Computed values

Calculations on the N adatom on the Si-terminated TaSi<sub>2</sub>(10-12) surface (9.8 N/nm² adlayer (10 per cell), weakest-bound atom in its most stable position, in the presence of the other adatoms) with rev-vdW-DF2 (remark: the layer reconstructs the surface, and other reconstructions may be lower) yield a maximal host-lattice displacement u<sub>max</sub> produced jointly by all N atoms in the cell of 1.33 Å and a total strain energy of the substrate in the simulation cell, arising from all its N atoms of 7.83 eV.
With r2SCAN+rVV10, we obtain for a polar tetragonal (P4mm) BaTiO<sub>3</sub>(001) slab between the (001) faces of two short-circuited platinum electrodes (17 cation planes thick, ending in BaO, fcc Pt strained to fit the film, abrupt single-domain model, with Ca in place of all the outermost cations at its top interface, polarized away from the top interface, at the interface that the polarization points toward) (remark: not checked against measurements) a vertical distance between the outermost film cations and the electrode's surface plane of 3.13 Å, a rumpling of the electrode's first atomic plane of 0.05 Å, a σ<sub>Bader</sub> (electrode half next to the interface) of -1.70 e/nm², a mean Bader charge q<sub>Bader</sub> of the film's outermost O of -1.23 e and a maximum O–cation rumpling at the film's termination (positive for O outward) of -0.17 Å.
Calculations on the reaction Hf(N(CH3)2)(Cp)* → Hf(N(CH3)2)* + (Cp)* on Si-terminated HfSi(210) (axes b < c < a) with rev-vdW-DF2 (remark: this method puts whole depositions too far uphill) yield an energy of reaction with all species adsorbed separately of 1.44 eV.
Calculations on the aqueous Cd(OH)(H<sub>2</sub>O)<sub>2</sub>-SeH + OH⁻ reaction (Cd–Se cleavage, CdSe cluster model) (with 3 extra water molecules treated explicitly, 1 mol L⁻¹ etchant, via hydrolysis) with LC-ωPBE-D3(BJ)/SMD//B3LYP-D4 (remark: this method missed its lab check; the change with temperature is unreliable; the metal has fewer neighbors than in many solids, so may react far more easily than its film; the metal may hold too few waters; ωB97M-V's barriers on metals are below measured ones) yield a log10(k<sub>Eyring</sub>/s⁻¹) per bond at 80 °C with 1 mol/L etchant of 4.4.
With r2SCAN meta-GGA, we obtain for V_Al near the interface of coherently strained Al<sub>0.5</sub>Ga<sub>0.5</sub>N on GaN(0001) (6.0 Å inside Al<sub>0.5</sub>Ga<sub>0.5</sub>N, measured from interface 2 with the N-polar (000-1) face of GaN, bonded to 4 N) (remark: one site in one model; a broken-symmetry spin state; the same calculation in HSE06 missed its lab check) an effective correlation energy U for defect charge q = 0 of 0.90 eV.
With r2SCAN+rVV10//rev-vdW-DF2, we obtain for the reaction MoCp(CO)2(NO)* → MoCp(CO)2* + NO* on Mo(321) precovered with 10.8 H per nm² (in-plane cell area 1.67 nm²) (remark: the same calculation in rev-vdW-DF2 missed its lab check on clean surfaces' barriers; a lower path, on which other bonds change too, may exist; the clean surface's value is doubtful) a difference in gas-referenced transition-state energy between the covered and clean surfaces (covered − clean) of 2.01 eV.
Calculations on the band of the antisymmetric C-H stretch of CH3 bonded to Si (2 modes per cell) at the reacting site before the step SiMe3* → SiMe2* + Me* (earlier: SiMe3(NMe2) dissociates at its bond to NMe2) on bare (0001)-oriented Ru (in-plane cell area of 1.0 nm²) with r2SCAN+rVV10 (remark: such values missed their lab check in r2SCAN+rVV10) yield a harmonic freq. (intensity-weighted avg.) of 3080 cm-1, a fundamental frequency in the Morse oscillator model of 2951 cm-1 and a harmonic wavenumber after deuteration (H → D) of 2277 cm-1.
With rev-vdW-DF2, we obtain for RhCl3 adsorbed on the mixed aluminum/rhodium-terminated (110) face of RhAl already covered with 11.9 hydrogen atoms per square nanometer (slab area 1.01 × 10⁻¹⁴ cm² per cell) (remark: this method missed its lab check on clean surfaces; it may split as it lands) an adsorbate binding energy (negative = attractive) of -4.60 eV.